rev-vdW-DF2 run on surface reaction NH3_ads → NH2_ads + H_ads on RuAl(110), Al/Ru termination (remark: this method missed its lab check) finished: barrier height from the adsorbed reactant to the transition state = 1.14 eV, transition-state energy relative to the gas-phase reactant = 0.07 eV
optB88-vdW//rev-vdW-DF2 run on loss of one H atom from adsorbed CH3OH to the Mo(321) surface, leaving CH2OH* and H*, at a chlorine precoverage of 7.2 atoms per nm², lateral cell area: 1.11 nm² (remark: the same calculation in rev-vdW-DF2 missed its lab check on clean surfaces' barriers) finished: barrier height from the adsorbed reactant to the transition state = 1.43 eV, reverse activation barrier from the separately adsorbed products = 1.21 eV, transition-state energy relative to the gas-phase reactant = 0.42 eV, ΔETS relative to the clean surface (gas-phase reference for both) = 0.72 eV